First-principles data

AuCu2Hg (I-4m2); r²SCAN; volume per atom: 15.4 Å^3/atom
RePd2Co (I4/mmm); PET-OMat-S (machine-learned potential); volume per atom: 13.8 Å^3/atom